Calculated properties

Calculations on the aqueous [Fe(NH₂OH)(H₂O)₅]²⁺ ion (octahedral, quintet, ligand bound by 1 O on N, protonated at amine N; ligand, in any protonation state: hydroxylamine) with B3LYP-D4/C-PCM with no outer waters yield a bond length from Fe to the ligand's O on N of 2.026 Å, a shortest bond length from Fe to water of 2.167 Å and a longest bond length from Fe to water of 2.208 Å.